Computed values

DFT (PBEsol) gives KNaO8I2 (R-3m) a volume of 17.0 Å³ per atom.
DFT (PBEsol) predicts that the magnesium cadmium palladium arsenide Mg4CdPdAs4 (Pm) has a volume of 20.4 Å³ per atom.
DFT (PBEsol) gives intermetallic RbTl2Bi (Fm-3m) a volume of 33.3 Å³ per atom.
SevenNet-l3i5 (machine-learned potential) predicts that LiZnB2 (P-6m2) (at 2 GPa) has a volume of 10.0 Å³ per atom.
PET-OMat-S (machine-learned potential) gives HfZr3CN3 (R3m) a volume of 12.3 Å³ per atom.
DFT (PBEsol) gives intermetallic Au4CoAgSn6 (P3m1) a volume of 21.3 Å³ per atom.
DFT (PBEsol) predicts that the potassium cadmium antimonide KCdSb (P4/nmm) (uniaxial [110] strain of +1.5%) has a volume of 31.3 Å³ per atom.
SevenNet-0 (machine-learned potential) predicts that Li4Co3OF8 (Cm) (-2% biaxial strain in the (100) plane) has a volume of 9.7 Å³ per atom.